First-principles data

r²SCAN ΔSCF on r²SCAN+rVV10 geometries run on clean (0001) surface of ruthenium, C atom (in C3H9Si; bonded to 3 H and Si, and to Ru of the surface; one of 2 alike) of the adsorbed product of the step SiMe3(NMe2) → SiMe3* + NMe2*, coverage 0.99 × 10¹⁴ cm⁻² (remark: not checked against measurements; the product may have lower forms) finished: core-level C 1s binding-energy shift (relative to C bonded to 3 H and Si in gaseous SiMe3(NMe2), after adding the adsorbate-free surface's work function) = -0.85 eV, C 1s BE shift (initial-state only, adsorbate-free surface WF added, vs. C bound to 3 H and Si in TMSDMA gas) = 1.98 eV, relaxation contribution to the C 1s XPS chemical shift (referenced to C with 3 H and one Si as bonded neighbors in TMSDMA vapor, work function of the surface before adsorption added) = -2.83 eV
HSE06 ΔSCF on r²SCAN+rVV10 geometries run on OH-terminated AlN(0001) with H2O replacing OH on one in four of the top Al atoms, C atom (in C2H3O2; bonded to 3 H and C) of reacted acetic acid (split into C2H3O2 (on Al) and H (on O)), coverage 1.00 × 10¹⁴ cm⁻² (remark: not checked against measurements; the slab has an unscreened polarization field; the surface is metastable, as it has a lower form; other products may be lower) finished: ΔEB(C 1s) relative to C coordinated by 3 H and one C in AcOH gas = -1.49 eV
RPBE ΔSCF on r²SCAN+rVV10 geometries run on bare NiSi (010) substrate (Pnma axes, b < a, c), C atom (bonded to H, O and 2 C; one of 4 alike) of intact adsorbed Ti(OiPr)4, coverage 0.44 × 10¹⁴ cm⁻² (remark: not checked against measurements; the thin slab distorts; the surface is metastable, as it has a lower form; partly dissociated, with a bond stretched by over 18%) finished: core-level C 1s binding-energy shift (relative to C bonded to H, O and 2 C in gaseous Ti(OiPr)4, after adding the adsorbate-free surface's work function) = -0.47 eV
r²SCAN ΔSCF on r²SCAN+rVV10 geometries run on bare amorphous Al2O3, C atom (bonded to 2 O and C) of intact adsorbed acetic acid, coverage 0.90 per nm² (remark: not checked against measurements; one small patch, and a learned potential made the glass; at best metastable, as a reacted form is lower; less sure, as electrons probably drifted into a level that the hole pulls down) finished: ΔEB(C 1s) relative to C coordinated by 2 O and one C in AcOH gas = 0.62 eV, C 1s final-state shift vs. C with 2 O and one C as nearest neighbors in AcOH vapor = -1.58 eV
r²SCAN ΔSCF on r²SCAN+rVV10 geometries run on unpassivated germanium (100) in the p(2×2) tilted-dimer structure, C atom (bonded to 3 H and Al; one of 2 alike) of intact adsorbed AlMe2(OiPr), coverage 0.78 × 10¹⁴ cm⁻² (remark: not checked against measurements) finished: C 1s CLS (reference: C bonded to 3 H and Al in AlMe2(OiPr) gas) = -1.60 eV, initial-state part of the C 1s shift (relative to C bonded to 3 H and Al in gaseous AlMe2(OiPr)) = 0.04 eV, final-state C 1s core-level shift contribution relative to the C bonded to 3 H and Al in free AlMe2(OiPr) molecules = -1.64 eV
r²SCAN ΔSCF on r²SCAN+rVV10 geometries run on clean (111) surface of copper, C atom (bonded to 3 H and C; one of 6 alike) of intact adsorbed 2,2,6,6-tetramethyl-3,5-heptanedione (enol), coverage 0.67 × 10¹⁴ cm⁻² (remark: not checked against measurements) finished: core-level C 1s binding-energy shift (relative to C bonded to 3 H and C in gaseous Hthd, a mean over 6 such atoms, after adding the adsorbate-free surface's work function) = -0.82 eV, initial-state part of the C 1s shift (relative to C bonded to 3 H and C in gaseous Hthd, a mean over 6 such atoms, after adding the adsorbate-free surface's work function) = 0.98 eV, final-state (screening) part of the C 1s shift (relative to C bonded to 3 H and C in gaseous Hthd, a mean over 6 such atoms, after adding the adsorbate-free surface's work function) = -1.80 eV
PBEsol ΔSCF on r²SCAN geometries run on 4H-silicon carbide, carbon antisite on the silicon site paired with sulfur on the carbon site, 4H polytype, charge 0, on the C site with 4 Si at 1.88 to 1.90 Å and the Si site with 4 C at 1.88 to 1.89 Å, atom: C with 3 C at 1.62 Å, part of the defect (remark: such values missed their lab check) finished: C 1s core-level shift with respect to the site-averaged pristine bulk value = 1.24 eV
r²SCAN ΔSCF on r²SCAN+rVV10 geometries run on bare anatase TiO2(101), C atom (in C6H18HfN3; bonded to 3 H and N; one of 6 alike) of the adsorbed product of the step Hf(NMe2)4 → Hf(NMe2)3* + NMe2*, coverage 0.86 per nm² (remark: not checked against measurements; the product may have lower forms) finished: C 1s binding-energy shift relative to gas-phase Hf(NMe2)4 (C bonded to 3 H and N), averaged over 8 atoms of this kind = -0.20 eV, initial-state part of the C 1s shift relative to C bonded to 3 H and N in gaseous Hf(NMe2)4, a mean over 8 such atoms = 1.11 eV, ΔEFS(C 1s) vs. ⟨C(3 H, N)⟩ over 8 atoms in Hf(NMe2)4(g) = -1.31 eV